First-principles data

Formula & Space group & System & Method & Calculated VBM–CBM gap [eV] & expt. \\
\hline
Cs4RbCuSb2 & R-3m & +2% uniaxial strain along [1-100] & GLLB-SC & 2.23 & - \\
Zr$_{5}$Te$_{4}$ & I4/m & ε$_{biax}$ = -4.5% in the (001) plane & PBEsol & 0.00 & - \\
Ca$_{2}$PbBr$_{6}$ & P$\bar{3}$1m & - & rev-vdW-DF2 & 3.58 & - \\
Ag$_{2}$O & Imma & - & r2SCAN & 0.26 & Ag2O (Pn-3m): band gap = 1.4 eV (direct, approximate) \\
HfO2 & Fm-3m & on the lattice of AmO2 & HSE06 & 4.85 & unstrained HfO2 (phase not stated): band gap = 5.65 eV (300 K) \\
Mg2Ga2S5 & P-3m1 & +2% biaxial strain in the (0001) plane, other dimensions held & HSE06+D3 & 2.20 & - \\
ordered InAl$_{0.5}$Ga$_{0.5}$Se$_{3}$ & P1 & - & BEEF-vdW & 1.17 & - \\
Mg$_{2}$LaTaO$_{6}$ & R$\bar{3}$ & - & HSE06 & 5.92 & - \\